Crystal; Symmetry; Method; Cohesive energy by AFQMC [eV per atom]; Share of the cohesive energy that comes from correlation [%]; experiment
LiTl2InF6; Fm-3m; AFQMC on cohesion (with the RPA's size correction); 3.936; 35; -
CuIn2PS2; I-4m2; AFQMC on cohesion (with the RPA's size correction); 3.598; 46; -
rhombohedral lithium magnesium silicide (Li₂Mg₃Si₂); R3m, #160; AFQMC on cohesion (with the RPA's size correction); 2.74; 43; -
ilmenite-type potassium metaantimonate; -; AFQMC on cohesion (with the RPA's size correction); 4.141; 51; -
tetragonal zinc beryllium oxide (ZnBeO₂); I4̄2d, #122; AFQMC on cohesion (with the RPA's size correction); 4.92; 31; -
tetragonal cadmium gallium aluminum sulfide (CdGaAlS₄); I4̄, #82; AFQMC on cohesion (with the RPA's size correction); 3.851; 37; -
β-Si3N4; P63/m; AFQMC on cohesion (with the RPA's size correction); 6.09; 36; Si3N4 (hexagonal): cohesive energy = 5.93 eV per atom (atomization energy from thermochemical data at 298 K)
tetragonal barium tungsten oxide; -; AFQMC on cohesion (with the RPA's size correction); 6.44; 43; -
monoclinic rubidium aluminum phosphide (RbAlP); C2/m, #12; AFQMC on cohesion (with the RPA's size correction); 3.21; 45.9; -
tetragonal cesium magnesium fluoride (Cs₂MgF₄); I4/mmm, #139; AFQMC on cohesion (with the RPA's size correction); 4.28; 28.1; -
trigonal strontium calcium oxide (SrCa₂O₃); P3̄m1, #164; AFQMC on cohesion (with the RPA's size correction); 5.38; 34; -
orthorhombic GaMg₂SbN₄; Pmn2₁, #31; AFQMC on cohesion (with the RPA's size correction); 4.10; 50.6; -
orthorhombic lithium magnesium nitride; -; AFQMC on cohesion (with the RPA's size correction); 3.481; 45; -
Mg2Si; Fm-3m; AFQMC on cohesion (with the RPA's size correction); 2.829; 42; -
triclinic PtSi₃P₂; P1, #1; AFQMC on cohesion (with the RPA's size correction); 5.02; 50; -
trigonal magnesium cadmium oxide (Mg₂CdO₃); P3̄m1, #164; AFQMC on cohesion (with the RPA's size correction); 4.45; 36; -